According to r2SCAN+rVV10, monoclinic SrCaTi$_2$Ge$_2$O$_{10}$ (space group P2$_1$, monoclinic) has a theoretical density of 4.47 g/cm³, a decomposition energy (negative if stable) of 1 meV per atom and a cohesive energy per atom of 6.08 eV atom⁻¹.
At the r²SCAN level, HfPtSi (space group Pnma) shows a theoretical density of 13.92 g/cm³, a decomposition energy (negative if stable) of -98 meV per atom, a cohesive energy per atom of 6.76 eV atom⁻¹ and an electronic density of states at the Fermi level N(E$_F$) of 0.07 per eV per atom.
Measurements on MgNb2O6 (columbite, Pbcn) find a density of 5.04 g/cm³. At the r²SCAN level, tetragonal MgNb$_2$O$_6$ (magnesium niobate) (space group P4$_2$/mnm, tetragonal) shows a theoretical density of 4.95 g/cm³, a decomposition energy (negative if stable) of 36 meV per atom and a cohesive energy per atom of 6.47 eV atom⁻¹.
According to r²SCAN, rhombohedral SrThN$_2$ (space group R-3m, rhombohedral) has a theoretical density of 7.89 g/cm³, a decomposition energy (negative if stable) of -177 meV per atom and a cohesive energy per atom of 5.86 eV atom⁻¹.
At the r2SCAN+rVV10 level, Cd2Sn2AsP3 (space group C2) shows a theoretical density of 5.06 g/cm³, a decomposition energy (negative if stable) of 2 meV per atom and a cohesive energy per atom of 3.08 eV atom⁻¹.
According to r2SCAN+U, monoclinic Cu$_2$NiSiO$_5$ (space group C2/c, monoclinic) has a theoretical density of 5.15 g/cm³ and a decomposition energy (negative if stable) of 208 meV per atom.
According to r²SCAN, orthorhombic SrZn$_2$O$_3$ (space group P2$_1$2$_1$2$_1$, orthorhombic) has a theoretical density of 4.81 g/cm³, a decomposition energy (negative if stable) of 142 meV per atom and a cohesive energy per atom of 4.16 eV atom⁻¹.
According to r²SCAN, rhombohedral Sr$_7$Sn(BO$_3$)$_6$ (space group R-3, rhombohedral) has a theoretical density of 4.34 g/cm³, a decomposition energy (negative if stable) of -5 meV per atom and a cohesive energy per atom of 6.21 eV atom⁻¹.
At the r2SCAN+rVV10 level, monoclinic Sb$_4$As$_3$S (space group Pm, monoclinic) shows a theoretical density of 6.09 g/cm³, a decomposition energy (negative if stable) of 100 meV per atom, a cohesive energy per atom of 2.89 eV atom⁻¹ and an electronic density of states at the Fermi level N(E$_F$) of 0.44 per eV per atom.
At the r2SCAN+rVV10 level, monoclinic CaV$_2$O$_6$ (calcium metavanadate) (space group C2/m, monoclinic) shows a theoretical density of 3.27 g/cm³, a decomposition energy (negative if stable) of 8 meV per atom and a cohesive energy per atom of 6.08 eV atom⁻¹.
At the r²SCAN level, trigonal AlGeO$_3$ (space group P-31m, trigonal) shows a theoretical density of 4.21 g/cm³, a decomposition energy (negative if stable) of 19 meV per atom and a cohesive energy per atom of 5.66 eV atom⁻¹.
At the r²SCAN level, monoclinic Rb$_5$Sb$_2$P$_2$ (space group C2/m, monoclinic) shows a theoretical density of 3.53 g/cm³, a decomposition energy (negative if stable) of 21 meV per atom and a cohesive energy per atom of 2.27 eV atom⁻¹.
According to r2SCAN+rVV10, Ca2AsBr (space group R-3m) has a theoretical density of 3.51 g/cm³, a decomposition energy (negative if stable) of 10 meV per atom and a cohesive energy per atom of 4.05 eV atom⁻¹.
At the GGA-PBEsol level, cubic La$_3$TiO (space group Pm-3m, cubic) shows a theoretical density of 6.51 g/cm³, a decomposition energy (negative if stable) of 180 meV per atom and an electronic density of states at the Fermi level N(E$_F$) of 0.98 per eV per atom.
At the r2SCAN+rVV10 level, monoclinic W$_2$O$_3$I$_4$ (space group C2/m, monoclinic) shows a theoretical density of 6.61 g/cm³, a decomposition energy (negative if stable) of 9 meV per atom, a cohesive energy per atom of 4.59 eV atom⁻¹ and an electronic density of states at the Fermi level N(E$_F$) of 0.27 per eV per atom.
According to r²SCAN, monoclinic Ca$_4$Ir$_2$O$_9$ (space group C2/m, monoclinic) has a theoretical density of 5.80 g/cm³, a decomposition energy (negative if stable) of 175 meV per atom, a cohesive energy per atom of 5.26 eV atom⁻¹ and an electronic density of states at the Fermi level N(E$_F$) of 0.19 per eV per atom.
According to r²SCAN, Ba4Ce2In2O11 (space group Pm) has a theoretical density of 6.32 g/cm³, a decomposition energy (negative if stable) of 16 meV per atom and a cohesive energy per atom of 5.63 eV atom⁻¹.
According to r2SCAN+U, tetragonal LiMnVO$_4$ (space group P4$_1$22, tetragonal) has a theoretical density of 4.00 g/cm³ and a decomposition energy (negative if stable) of 13 meV per atom.
At the r²SCAN level, trigonal RhAuBi$_2$ (space group P-3m1, trigonal) shows a theoretical density of 12.71 g/cm³, a decomposition energy (negative if stable) of 54 meV per atom, a cohesive energy per atom of 3.47 eV atom⁻¹ and an electronic density of states at the Fermi level N(E$_F$) of 0.57 per eV per atom.
At the r2SCAN+rVV10 level, orthorhombic CaAg$_2$SiSe$_4$ (space group I222, orthorhombic) shows a theoretical density of 5.23 g/cm³, a decomposition energy (negative if stable) of 42 meV per atom and a cohesive energy per atom of 3.81 eV atom⁻¹.
At the r²SCAN level, tetragonal KFeO$_2$ (potassium ferrite) (space group I-42d, tetragonal) shows a theoretical density of 3.39 g/cm³, a decomposition energy (negative if stable) of 7 meV per atom and a cohesive energy per atom of 4.59 eV atom⁻¹.
According to r²SCAN, triclinic Zr$_3$SnO$_8$ (space group P1, triclinic) has a theoretical density of 6.07 g/cm³, a decomposition energy (negative if stable) of 33 meV per atom and a cohesive energy per atom of 6.83 eV atom⁻¹.
At the r²SCAN level, hexagonal SrNi$_6$Ge$_4$ (space group P-6m2, hexagonal) shows a theoretical density of 7.92 g/cm³, a decomposition energy (negative if stable) of 57 meV per atom, a cohesive energy per atom of 4.45 eV atom⁻¹ and an electronic density of states at the Fermi level N(E$_F$) of 0.49 per eV per atom.
According to r²SCAN, monoclinic Hf$_3$ZrN$_2$ (space group Pm, monoclinic) has a theoretical density of 11.69 g/cm³, a decomposition energy (negative if stable) of 5 meV per atom, a cohesive energy per atom of 7.13 eV atom⁻¹ and an electronic density of states at the Fermi level N(E$_F$) of 0.40 per eV per atom.
According to r²SCAN, cubic Zr$_2$MoPd (space group Fm-3m, cubic) has a theoretical density of 8.71 g/cm³, a decomposition energy (negative if stable) of 61 meV per atom, a cohesive energy per atom of 5.62 eV atom⁻¹ and an electronic density of states at the Fermi level N(E$_F$) of 0.43 per eV per atom.
At the vdW-DF3-opt2 level, orthorhombic ZnBeO$_2$ (space group Pna2$_1$, orthorhombic) shows a theoretical density of 4.84 g/cm³ and a decomposition energy (negative if stable) of 26 meV per atom.
In experiments on LiCo6Ge6 (P6/mmm), the density is 7.67 g/cm³. According to r²SCAN, hexagonal LiCo$_6$Ge$_6$ (space group P6/mmm, hexagonal) has a theoretical density of 7.99 g/cm³, a decomposition energy (negative if stable) of 18 meV per atom, a cohesive energy per atom of 4.21 eV atom⁻¹ and an electronic density of states at the Fermi level N(E$_F$) of 0.35 per eV per atom.
Experiment gives LaMg2Ni9 (R-3m) a density of 7.11 g/cm³. According to r²SCAN, rhombohedral LaMg$_2$Ni$_9$ (space group R-3m, rhombohedral) has a theoretical density of 7.39 g/cm³, a decomposition energy (negative if stable) of 8 meV per atom, a cohesive energy per atom of 4.30 eV atom⁻¹ and an electronic density of states at the Fermi level N(E$_F$) of 0.67 per eV per atom.
At the r²SCAN level, orthorhombic Co$_6$Ge$_2$B (space group Amm2, orthorhombic) shows a theoretical density of 8.80 g/cm³, a decomposition energy (negative if stable) of 84 meV per atom, a cohesive energy per atom of 4.73 eV atom⁻¹ and an electronic density of states at the Fermi level N(E$_F$) of 0.58 per eV per atom.
According to r²SCAN, Be2PbGeSb4 (space group I-4) has a theoretical density of 5.96 g/cm³, a decomposition energy (negative if stable) of 62 meV per atom, a cohesive energy per atom of 3.02 eV atom⁻¹ and an electronic density of states at the Fermi level N(E$_F$) of 0.05 per eV per atom.
At the r2SCAN+rVV10 level, monoclinic Cs$_2$Tb$_6$N$_2$Te$_7$ (space group C2/m, monoclinic) shows a theoretical density of 6.40 g/cm³ and a decomposition energy (negative if stable) of -8 meV per atom.
According to r²SCAN, orthorhombic LaLuS$_3$ (space group Pnma, orthorhombic) has a theoretical density of 5.57 g/cm³, a decomposition energy (negative if stable) of -5 meV per atom and a cohesive energy per atom of 5.85 eV atom⁻¹.